Calculated properties

## 4H-carborundum, pair made of B substituting for Si and Be substituting for Si (BSi–BeSi), 4H polytype, charge -1, C1 symmetry, local vibrational mode: the 2nd highest of 3, mostly of atoms other than the defect's B and Be, in a phonon gap
DFT (r2SCAN) results
remark: its lab check passed, but had no case like this
vibrational frequency in the harmonic approximation: 713 cm^-1
harmonic vibrational frequency with the defect's ¹¹B replaced by ¹⁰B: 714 cm^-1

## bare ruthenium (0001) substrate, band of the rock of CH3 bonded to Pt (6 modes per cell) at the reacting site after the step Pt(MeCp)Me3 → C9H15Pt* + H* (Pt(MeCp)Me3 dissociates at a C-H bond of the ring's methyl), A_cell = 1.0 nm²
DFT (PBEsol) results
remark: such values missed their lab check in r2SCAN+rVV10; the product may have lower forms
intensity-weighted ⟨ν̃_harm⟩: 840 cm^-1

## NH2/NH-terminated β-Si3N4(0001) (6.0 NH2 nm⁻², 6.0 NH nm⁻²), band of the C-H stretch of CH bonded to two C and Ru (the higher in wavenumber of 2 such; 2 modes per cell) at the reacting site after the step Ru(chd)(CO)3 → Ru(chd)(CO)2* + CO (chd = 1,3-cyclohexadiene), A_cell = 1.5 nm²
rev-vdW-DF2 results
remark: such values missed their lab check in r2SCAN+rVV10; the product may have lower forms
intensity-weighted ⟨ν̃_harm⟩: 3087 cm^-1

## amorphous SiO2 with 4.1 OH per nm², band of the antisymmetric Mo-Cl stretch of Cl bonded to Mo (one mode per cell) at the reacting site after the step O-H* + (O)2MoCl3* → (O)3MoCl2* + HCl (earlier: MoCl5 binds at O-H and loses Cl as HCl, then the grafted group loses Cl as HCl to another O-H), 1.5 nm² cell
rev-vdW-DF2 results
remark: such values missed their lab check in r2SCAN+rVV10; one small patch, and a learned potential made the glass; the product may have lower forms; less sure, as it couples to atoms that were held
vibrational frequency in the harmonic approximation: 396 cm^-1

## hexagonal La2O3 (P-3m1), Ge on La's site next to Si on La's site, charge 0, C1 but nearly Cs symmetry, further mode above the host's phonon bands: the only one, largest on an O with 1 Ge, 3 La and 4 O as neighbours
DFT (r2SCAN) results
vibrational frequency in the harmonic approximation: 564 cm^-1

## a-Al2O3 surface at a coverage of 7.2 OH/nm², band of the bend of OH bonded to Al and Hf (one mode per cell) at the reacting site after the step O-H* + HfCl4 → O-HfCl3* + HCl, A_cell = 1.1 nm²
rev-vdW-DF2 results
remark: such values missed their lab check in r2SCAN+rVV10; one small patch, and a learned potential made the glass; other bonds also changed, which the equation doesn't show; the product may have lower forms
vibrational frequency in the harmonic approximation: 842 cm^-1

## Ge(100)-2×1 saturated with one SH and one H per dimer (SH groups aligned on one side of the row), band of the Ge-S stretch of SH bonded to Ge (4 modes per cell), A_cell = 1.3 nm²
r2SCAN+rVV10 results
intensity-weighted ⟨ν̃_harm⟩: 382 cm^-1
harmonic band position after H → D exchange: 373 cm^-1

## clean (-111) facet of m-HfO2, band of the antisymmetric Hf-O stretch of O bonded to four Hf (one mode per cell) at the reacting site after the step HfCl3* → HfCl2* + Cl* (earlier: HfCl4 dissociates at its bond to Cl), A_cell = 1.3 nm²
rev-vdW-DF2 results
remark: such values missed their lab check in r2SCAN+rVV10; the product may have lower forms; less sure, as it couples to atoms that were held
vibrational frequency in the harmonic approximation: 544 cm^-1